First-principles data

formula  functional  remark  log10 of the desorption rate constant in s⁻¹ at 200 °C  log10 of the desorption rate constant in s⁻¹ at 300 °C  log10 of the desorption rate constant in s⁻¹ at 400 °C
AlH2(CH3) adsorbed on Al/Cu-terminated θ-CuAl2(101)  detailed balance with unit sticking on optB88-vdW//rev-vdW-DF2  the same calculation in rev-vdW-DF2 missed its lab check on binding energies  1.1  3.8  5.8
AlCp adsorbed on Al-terminated NiAl(100)  detailed balance with unit sticking on optB88-vdW//rev-vdW-DF2  the same calculation in rev-vdW-DF2 missed its lab check on binding energies; an adsorbate's ring lies on the surface, and has nearly left its metal  -9.7  -4.8  -1.4